DFT results

According to revPBE, B33 ZrNi(0 0 1) (Cmcm) (6.1 Å film) has a work function of 3.10 eV.

At the DFT (PBEsol) level, W(1 1 1) (Im-3m) (5.5 Å film) shows a work function of 4.28 eV. In experiments on it, the work function is 4.3 eV (single crystal, (111) face, thermionic emission).

According to DFT (PBEsol), a thin film exposing the (311) face of Sr (about 8 Å thick, with Ca for the outermost Sr) has a work function of 2.65 eV.

At the RPBE level, the (110) surface of HfTiNbN3 (I4mm) (6.6 Å film) shows a work function of 2.21 eV.